DFT results

r2SCAN+rVV10 gives RbLiUTe3 [Cmcm] a theoretical E_g (direct) of 0.72 eV and a theoretical electronic band gap E_g with SOC included of 0.51 eV.
r2SCAN+rVV10 gives Cs2MgPo2 [Ibam] a theoretical E_g (direct) of 2.26 eV and a theoretical electronic band gap E_g with SOC included of 1.65 eV.